Y$_{2}$HfO$_{5}$ (Pnma, orthorhombic) by r²SCAN => C44 97.1 GPa, C55 47.0 GPa, C66 60.7 GPa
NaNiAsO$_{4}$ (R$\bar{3}$, rhombohedral) by r2SCAN+U => C15 -0.7 GPa
Hg2CdTe3 (Cc) by r2SCAN+rVV10 => C11 64.9 GPa, C12 33.9 GPa, C13 30.0 GPa, C22 64.9 GPa, C23 30.0 GPa, C33 69.1 GPa
Zr8C3N4 (C2/m) by r²SCAN => C11 457 GPa, C12 113 GPa, C13 114 GPa, C22 448 GPa, C23 115 GPa, C33 450 GPa
AgZn$_{7}$Al$_{12}$ (R$\bar{3}$, rhombohedral) by r²SCAN => C11 94.4 GPa, C12 80.5 GPa, C13 63.4 GPa, C33 109 GPa, C44 3.5 GPa, C14 -2.1 GPa
C$_{6}$H$_{8}$N$_{4}$O$_{2}$ (P2$_{1}$/c, monoclinic) by r2SCAN+rVV10 => C44 29.9 GPa, C55 23.1 GPa, C66 14.5 GPa, C15 5.9 GPa, C25 -2.4 GPa, C35 25.6 GPa
Mg$_{3}$RhSn$_{2}$ (Immm, orthorhombic) by r²SCAN => C11 93.8 GPa, C12 50.7 GPa, C13 62.6 GPa, C22 105 GPa, C23 27.0 GPa, C33 132 GPa
CaSb2S4 (C2) by r2SCAN+rVV10 => C11 55.5 GPa, C12 8.7 GPa, C13 27.8 GPa, C22 48.7 GPa, C23 16.1 GPa, C33 66.3 GPa
MnFeO(BO$_{3}$) (Pnma, orthorhombic) by r2SCAN+U => C11 267 GPa, C12 99.8 GPa, C13 121 GPa, C22 218 GPa, C23 91.8 GPa, C33 260 GPa
La$_{3}$Pt$_{2}$Zn$_{2}$Si$_{4}$ (Immm, orthorhombic) by r²SCAN => C11 146 GPa, C12 64.1 GPa, C13 60.1 GPa, C22 185 GPa, C23 85.1 GPa, C33 182 GPa
ZrTiRh$_{6}$ (P6$_{3}$/mmc, hexagonal) by r²SCAN => C11 406 GPa, C12 161 GPa, C13 143 GPa, C33 437 GPa, C44 86.5 GPa
TaP3 (Imm2) by r²SCAN => C11 195 GPa, C12 45.8 GPa, C13 123 GPa, C22 314 GPa, C23 81.4 GPa, C33 299 GPa
Ba$_{3}$SrNi (Cc, monoclinic) by r2SCAN+rVV10 => C46 0.1 GPa
Ca2Ge3O8 (C2/m) by r²SCAN => C11 228 GPa, C12 65.2 GPa, C13 99.4 GPa, C22 264 GPa, C23 136 GPa, C33 263 GPa
C$_{17}$H$_{16}$N$_{2}$S (P$\bar{1}$, triclinic) by r2SCAN+rVV10 => C11 18.8 GPa, C12 12.3 GPa, C13 10.5 GPa, C22 21.6 GPa, C23 11.2 GPa, C33 18.7 GPa
Zr$_{6}$CoZn (I4/mmm, tetragonal) by r²SCAN => C11 147 GPa, C12 75.1 GPa, C13 87.3 GPa, C33 131 GPa, C44 64.4 GPa, C66 51.2 GPa
Sr$_{2}$Mo$_{2}$N$_{5}$ (Pmm2, orthorhombic) by r²SCAN => C44 53.3 GPa, C55 58.9 GPa, C66 42.0 GPa
Zr$_{3}$BS$_{2}$ (C2/m, monoclinic) by r²SCAN => C44 98.0 GPa, C55 101 GPa, C66 82.7 GPa, C15 -27.2 GPa, C25 29.7 GPa, C35 2.2 GPa
Ba8Se3S4 (C2/m) by r2SCAN+rVV10 => C46 0.1 GPa
Ni$_{2}$IrSn$_{4}$ (C2/m, monoclinic) by r²SCAN => C44 67.3 GPa, C55 60.8 GPa, C66 48.0 GPa, C15 -19.6 GPa, C25 7.6 GPa, C35 -4.4 GPa
NaB$_{6}$C$_{6}$N$_{12}$H$_{30}$I (R$\bar{3}$, rhombohedral) by r2SCAN+rVV10 => C15 0.0 GPa
C$_{11}$H$_{11}$FO$_{2}$ (P2$_{1}$, monoclinic) by r2SCAN+rVV10 => C44 5.3 GPa, C55 6.4 GPa, C66 7.4 GPa, C15 -0.7 GPa, C25 1.2 GPa, C35 -2.6 GPa
C12H18N2O3S (P-1) by r2SCAN+rVV10 => C45 -0.9 GPa, C46 3.7 GPa, C56 0.5 GPa
C$_{6}$H$_{13}$NO$_{4}$ (P2/c, monoclinic) by r2SCAN+rVV10 => C44 11.1 GPa, C55 10.7 GPa, C66 4.4 GPa, C15 -0.6 GPa, C25 6.3 GPa, C35 9.2 GPa
BaIr$_{2}$In$_{9}$ (P6/mmm, hexagonal) by r²SCAN => C11 125 GPa, C12 67.0 GPa, C13 37.8 GPa, C33 96.3 GPa, C44 38.2 GPa
C13H5F5O2 (P21) by r2SCAN+rVV10 => C11 24.6 GPa, C12 9.4 GPa, C13 7.6 GPa, C22 17.7 GPa, C23 12.4 GPa, C33 17.1 GPa
Hf$_{2}$Ir$_{2}$Sn (P4/mbm, tetragonal) by r²SCAN => C11 242 GPa, C12 166 GPa, C13 120 GPa, C33 329 GPa, C44 88.4 GPa, C66 65.9 GPa
Ag$_{3}$NbTe$_{2}$Se$_{2}$ (Cmm2, orthorhombic) by r2SCAN+rVV10 => C11 42.9 GPa, C12 21.1 GPa, C13 11.8 GPa, C22 41.2 GPa, C23 12.0 GPa, C33 47.9 GPa
Sr$_{3}$Pt$_{2}$P$_{4}$ (C2/m, monoclinic) by r²SCAN => C46 -6.9 GPa
MnRu$_{5}$Si$_{4}$ (P4/mmm, tetragonal) by r²SCAN => C11 485 GPa, C12 140 GPa, C13 146 GPa, C33 424 GPa, C44 79.0 GPa, C66 99.8 GPa
Mg$_{5}$PdZn$_{2}$ (I4/mcm, tetragonal) by r²SCAN => C11 94.9 GPa, C12 41.9 GPa, C13 47.2 GPa, C33 65.0 GPa, C44 33.8 GPa, C66 33.1 GPa
K$_{3}$VO$_{3}$S (P2$_{1}$/m, monoclinic) by r²SCAN => C46 -1.8 GPa